[r2SCAN+D4] (SF2)(N3S3F3) (space group P1): volume = 16.9 Å³ per atom
[r2SCAN] K2HgAs2 (space group Pbcn): volume = 36.8 Å³ per atom
[r2SCAN] Cs2Pd3Se4 (space group Fmmm): volume = 29.6 Å³ per atom
[r2SCAN+rVV10] RbCu2As4 (space group Fddd): volume = 21.8 Å³ per atom
[r2SCAN+U] MnSn2F6 (space group Pnnm): volume = 17.3 Å³ per atom
[r2SCAN] CaTi(BO3)2 (space group R-3): volume = 10.4 Å³ per atom
[r2SCAN] CoCl2·2H2O (space group C2/m): volume = 11.5 Å³ per atom
[PBE] LaYSc2O6 (space group Pmc21): volume = 13.0 Å³ per atom
[r2SCAN+rVV10] SnO(OH)2 (space group Cm): volume = 10.5 Å³ per atom
[r2SCAN+rVV10] strontium hydroxyfluoride (space group Cm): volume = 11.9 Å³ per atom
[HSE06] Sr3Br2F4 (space group I4/mmm): volume = 20.4 Å³ per atom
[r2SCAN] RbFe2Pd2As2 (space group C2/m): volume = 20.1 Å³ per atom
[PBE] Zr4NbGa3 (space group I4/mcm): volume = 19.4 Å³ per atom
[r2SCAN] TaWB8 (space group P-6m2): volume = 8.5 Å³ per atom
[r2SCAN] Na3Sb3O8 (space group P-3): volume = 15.4 Å³ per atom
[r2SCAN] W2TcCo2Si (space group Cmcm): volume = 12.8 Å³ per atom